First-principles data

revTPSS predicts that rhombohedral BaSrNI in R3m (remark: doubtful) has a harmonic average of the effective mass of holes over crystal directions of 6.512 mₑ. PBEsol gives Na3Cl2I in P-3m1 a harmonic average of the effective mass of holes over crystal directions of 0.759 mₑ. PBE+D4 gives tetragonal SrZnPF in P4/nmm a harmonic average of the effective mass of holes over crystal directions of 0.432 mₑ. LDA gives tetragonal lanthanum vanadate in I4₁/amd (under biaxial strain of +3% in the (100) plane) (remark: doubtful) a harmonic average of the effective mass of holes over crystal directions of 1.446 mₑ.